| Formula | Space group | System | Method | Theoretical VBM–CBM gap [eV] | observed |
|---|---|---|---|---|---|
| Ta4CN | No. 119 | - | LDA | 0.00 | - |
| ZnCu5 | P4/mmm | - | HSE06 | 0.00 | - |
| Be2SSe | No. 122 | - | DD-r²SCANH | 4.24 | - |
| WTi3Si3Ge | Pm | - | HISS | 0.00 | - |
| HgB2C8N8 | No. 164 | - | optPBE-vdW | 4.51 | - |
| germanium ditelluride | No. 43 | - | HSE06 | 1.34 | GeTe2 (phase not stated): optical gap = 0.82 eV (film, annealed at 100 °C, partly crystallised, Tauc plot) |
| SrPd7 | No. 225 | - | HSE12 | 0.00 | - |
| zirconium orthogermanate | No. 141 | (001) in-plane biaxial strain of +1%, no out-of-plane cell relaxation | r²SCAN | 5.01 | - |
| Te | P3121 | +3% shear strain between [0001] and [1-100] | HSE06 | 0.90 | unstrained Te (hexagonal, P3121): band gap = 0.34 eV |
| Cd6SeS3Te2 | C2 | - | r²SCAN | 0.98 | - |
| Sr3PbS | Pm-3m | - | SOGGA11 | 0.21 | - |
| YIn2GaN4 | No. 111 | same cell size and shape as YScIn2N4 | RS-DDH | 1.43 | - |
| SnSi3Ge6 | Cm | +2.25% shear strain between [010] and [100] | HSE06 | 0.81 | - |
| ScV2B6 | P6/mmm | - | r²SCAN | 0.00 | - |
| CsTlGeCl5Br | Imm2 | - | PBEsol | 1.57 | - |
| SrPt2GeAl | No. 119 | - | LAK | 0.00 | - |
| IrRh2Te3S6 | No. 12 | - | SCAN+rVV10 | 0.00 | - |
| SnPbGe2Si8 | P1 | - | r²SCAN | 0.37 | - |
| Mg2HfRh4In | No. 123 | - | HSE06 | 0.00 | - |
| Mg3ZnO4 | No. 123 | under uniaxial strain of -3% in the [100] direction | TM | 2.65 | - |
| Ti2Si | No. 189 | - | rSCAN | 0.00 | - |
| MgYIr2Ge2 | No. 164 | - | HSE12s | 0.00 | - |
| HgZn3Se2Te2 | No. 156 | - | TPSSh | 0.43 | - |
| wurtzite cadmium(II) selenide | - | -1% (0001) biaxial strain | WC | 0.50 | unstrained CdSe (P63mc): band gap = 1.74 eV (300 K) |